{"compound": "Bi2SbAs", "space_group": "R-3m, no. 166", "method": "r2SCAN+rVV10", "atomic volume [Å3/atom]": 29}
{"compound": "BaLa4S5", "space_group": "C2/m", "method": "r2SCAN+rVV10", "atomic volume [Å3/atom]": 26}
{"compound": "La4AsN2Te2", "space_group": "C2/m", "method": "r2SCAN+rVV10", "atomic volume [Å3/atom]": 27}
{"compound": "Au5Sb3", "space_group": "P4/mmm, no. 123", "method": "DFT (r2SCAN)", "atomic volume [Å3/atom]": 22}
{"compound": "SrCrO3", "space_group": "P4/mbm, no. 127", "method": "r2SCAN+U", "atomic volume [Å3/atom]": 11}
{"compound": "Cs3Sr2NpSe6", "space_group": "C2/m", "method": "r2SCAN+rVV10", "atomic volume [Å3/atom]": 35}
{"compound": "Ba3Hf2S7", "space_group": "I4/mmm", "method": "r2SCAN+rVV10", "atomic volume [Å3/atom]": 26}
{"compound": "BaSrZn2F8", "space_group": "I-4, no. 82", "method": "DFT (r2SCAN)", "atomic volume [Å3/atom]": 15}
{"compound": "Ta10Ge6C", "space_group": "P-31m", "method": "DFT (r2SCAN)", "atomic volume [Å3/atom]": 16}
{"compound": "Rh3Bi12Cl2", "space_group": "Fddd, no. 70", "method": "r2SCAN+rVV10", "atomic volume [Å3/atom]": 28}
{"compound": "Sr2PdAg3", "space_group": "Pmm2", "method": "DFT (r2SCAN)", "atomic volume [Å3/atom]": 26}
{"compound": "NdIr2B2", "space_group": "Fddd, no. 70", "method": "DFT (r2SCAN)", "atomic volume [Å3/atom]": 15}
{"compound": "Ta4Nb4Rh", "space_group": "I4/mmm", "method": "DFT (r2SCAN)", "atomic volume [Å3/atom]": 17}
{"compound": "LiSr2YTe4", "space_group": "P2/m, no. 10", "method": "r2SCAN+rVV10", "atomic volume [Å3/atom]": 33}
{"compound": "FeCrO3", "space_group": "R-3, no. 148", "method": "r2SCAN+U", "atomic volume [Å3/atom]": 10}
{"compound": "Ca2PdGe", "space_group": "P21/m", "method": "DFT (r2SCAN)", "atomic volume [Å3/atom]": 25}